Computed values

Compound & Symmetry & Case & Method & Minimum optical phonon frequency ω_min at the Γ point (imaginary modes negative) [cm⁻¹] \\
\hline
In3Al2AsSb4 & R3m & at 2 GPa & optPBE-vdW & 24.08 \\